First-principles data

[AM05] Li2PbGeSe4 in I-42m: directional harmonic mean hole mass ⟨1/mh*⟩⁻¹ = 0.515 m0, polycrystalline shear modulus in the Voigt-Reuss-Hill approximation = 17.73 GPa, modulus of elasticity (Hill average) = 46.33 GPa, second-order elastic constant C11 = 71.75 GPa, second-order elastic constant C12 = 26.81 GPa